DFT results

Cd2Zn2HgSTe4 (space group P1, No. 1), P1 ordering, 50% unlike pairs
functional: LC-ωPBE
remark: doubtful: it includes the strain energy of another functional's geometry
energy relative to the C2 order: 12.52 meV/atom

Cd2Mg2TeSe3 (space group Cm, No. 8)
functional: WC
remark: doubtful: it includes the strain energy of another functional's geometry
energy relative to the C2 order: 1.096 meV/atom

Al2Li2SeS3 (space group Fmm2, No. 42), P1 ordering, 67% unlike pairs
functional: PET-OMAD-S (machine-learned potential)
energy relative to the C2 order: 16.98 meV/atom

Zn2SnPbAs2Sb2 (space group Fmm2)
functional: PET-OMAD-S (machine-learned potential)
energy relative to the C2 order: 2.656 meV/atom

Ag2SrGeS2Se2 (space group P1, No. 1), P1 ordering, 56% unlike pairs
functional: DFT (PBEsol)
energy relative to the C2 order: -0.071 meV/atom

As2SO2 (space group P1, No. 1), P1 ordering, 44% unlike pairs
functional: rev-vdW-DF2
energy relative to the C2 order: -20.05 meV/atom

YScN2 (space group R-3m)
functional: PET-MAD-S 1.6 (machine-learned potential)
energy relative to the C2 order: -6.238 meV/atom

Al4Cu2WNb (space group C222, No. 21), P-4m2 ordering
functional: SOGGA
remark: doubtful: it includes the strain energy of another functional's geometry
energy relative to the C2 order: 6.731 meV/atom

SnPbLi2S2Se2 (space group P-421m, No. 113)
functional: HSE06 hybrid DFT
energy relative to the C2 order: -8.877 meV/atom

Mg2Ge2P3As (space group Pm, No. 6), P1 ordering, 58% unlike pairs
functional: B1WC
remark: doubtful: it includes the strain energy of another functional's geometry
energy relative to the C2 order: 86.61 meV/atom

WMoSrS6 (space group C2/c, No. 15)
functional: HSE06 hybrid DFT
energy relative to the C2 order: -0.130 meV/atom

Cu2ZnSnS2Se2 (space group P1), P1 order with 67% unlike pairs
functional: MS-B86bl
remark: doubtful: it includes the strain energy of another functional's geometry
energy relative to the C2 order: -3.312 meV/atom

LuYSrF8 (space group C2/c, No. 15)
functional: DFT (PBEsol)
energy relative to the C2 order: -0.273 meV/atom

GaInLi2Se2Te2 (space group Aem2, No. 39)
functional: r2SCAN meta-GGA
energy relative to the C2 order: 38.63 meV/atom

TaHf3SiGe (space group Aem2, No. 39)
functional: HSE06 hybrid DFT
remark: doubtful: it includes the strain energy of another functional's geometry
energy relative to the C2 order: -2.228 meV/atom

Cd2Si2PAs3 (space group Cm, No. 8), P1 ordering, 50% unlike pairs
functional: HSE06 hybrid DFT
remark: doubtful: it includes the strain energy of another functional's geometry
energy relative to the C2 order: 104.3 meV/atom

AuCuAgI2Br2 (space group Ama2, No. 40)
functional: r2SCAN-L
remark: doubtful: it includes the strain energy of another functional's geometry
energy relative to the C2 order: 14.14 meV/atom

AlCoCl6 (space group C2/c, No. 15)
functional: r2SCAN meta-GGA
remark: doubtful: it includes the strain energy of another functional's geometry
energy relative to the C2 order: 1.486 meV/atom